Calculated properties

Ba3LaS4 (P2/c), neutral barium monovacancy (site 3 of 3), 32-atom supercell by DFT (r2SCAN) -> mean outward relaxation of the nearest neighbours around the defect 0.071 Å, maximum displacement of a host atom from its unrelaxed position 0.105 Å